Computed values

1. orthorhombic ZrSi2O6 [C222], +2% [100] uniaxial strain, lateral dimensions fixed: GGA-PBE (remark: doubtful) harmonic mean of the directional hole effective masses 2.442 m0
2. orthorhombic ordered Ge0.125Si0.875 [Pmm2], +4.5% [100]/[010] shear strain: GFN1-xTB (tight binding) (remark: doubtful: the gap is so narrow that the bands may be inverted) harmonic mean of the directional hole effective masses 0.274 m0
3. ordered WS0.5Se1.5, 2D slab, uniaxial ΔL/L0 = +3% along the in-plane direction orthogonal to a shortest lattice vector: GGA-PBEsol (remark: doubtful) harmonic mean of the directional hole effective masses 2.228 m0
4. orthorhombic SrCaTi2O6 [Cmcm]: GGA-PBE (remark: doubtful) harmonic mean of the directional hole effective masses 1.657 m0
5. orthorhombic Ge2N2O [Cmc2_1], biaxial ε∥ = -1%, (100) plane: GGA-PBE harmonic mean of the directional hole effective masses 1.737 m0, strain energy 1.870 meV per atom, average in-plane stress (tensile positive) -1.876 GPa
6. monoclinic bismuth indate (BiInO3) [C2/m]: GGA-PBEsol harmonic mean of the directional hole effective masses 0.925 m0
7. rhombohedral AlFe3O6 [R3]: GGA-PBEsol (remark: doubtful) harmonic mean of the directional hole effective masses 1.474 m0
8. orthorhombic ordered Sc0.5In0.5N [Pmmn]: GGA-PBE harmonic mean of the directional hole effective masses 0.590 m0, modulus of rigidity (Hill average) 104.3 GPa, Hill-averaged Young's modulus 261.6 GPa, ν_VRH 0.254, longitudinal sound velocity vl (polycrystalline) 7.062 km/s
9. cubic ordered Si0.25Ge0.75C [P-43m], +2% [001] uniaxial strain, lateral dimensions fixed: GFN1-xTB (tight binding) (remark: doubtful) harmonic mean of the directional hole effective masses 0.708 m0
10. ordered MoS0.5Se1.5, 2D slab: GGA-PBEsol harmonic mean of the directional hole effective masses 0.638 m0
11. Ba2ScTaO6 [P4/mmm]: r²SCAN (remark: doubtful) harmonic mean of the directional hole effective masses 1.659 m0
12. rhombohedral In5ScN6 [R3], in the In5AlN6 lattice: r²SCAN harmonic mean of the directional hole effective masses 0.427 m0
13. trigonal ordered InSe0.75S0.25 [P3m1]: r²SCAN+rVV10 harmonic mean of the directional hole effective masses 0.216 m0
14. tetragonal BaSrHf2O6 [P4/mmm]: GGA-PBE (remark: doubtful) harmonic mean of the directional hole effective masses 1.184 m0
15. Bi2Te2S, 2D slab, +2.4% uniaxial strain along the shortest lattice vector: GGA-PBE harmonic mean of the directional hole effective masses 0.268 m0, strain energy 3.038 meV per atom, uniaxial stress as force per unit width (positive for tension) 1.360 N/m
16. monoclinic HfWO5 [C2/m], ordered, space group Cm, 86% unlike pairs: GGA-PBEsol (remark: doubtful) harmonic mean of the directional hole effective masses 2.217 m0